formula, space group, functional, remark, mixing enthalpy with respect to I4/mmm RhPt8 and I4/mmm RhPd8 [meV/atom]
RhPd4Pt4, Cm, vdW-DF-C09, doubtful: it includes the strain energy of another functional's geometry, -21.15